formula, symmetry, system, theory, remark, transition level above valence band (+1/0) [eV]
β-gallia, C2/m, In-Li pair (InGa–LiGa), PBE0, the host may rearrange around In_Ga–Li_Ga(+1), 1.29